Simulation summary

Crystal & Space group & Theory & Theoretical energy band gap [eV] & lab value \\
\hline
MgZnO$_2$ & P3m1 & HSE06@PBE & 3.30 & Mg0.5Zn0.5O (alloy): band gap 4.5 eV (film) \\